crystal	symmetry	theory	Poisson's ratio (Hill average)	longitudinal speed of sound in a polycrystal [km/s]	transverse speed of sound in a polycrystal [km/s]	elastic Debye temperature [K]
orthorhombic AuBPAs	Pmm2	DFT (PBEsol)	0.280	5.033	2.783	365.9
cubic TiIrBi	F-43m	DFT (PBEsol)	0.353	4.210	2.004	246.4